{"formula": "InFe₃O₆ (indium iron oxide)", "sg": "R3", "xc": "DFT-PBE", "largest on-site spin moment [μB]": 3.716}
{"formula": "GeSb₂STe₃", "sg": "R3m", "case": "freestanding sheet, 1 layer", "xc": "LAK", "remark": "doubtful", "CBM depth below vacuum [eV]": 4.29}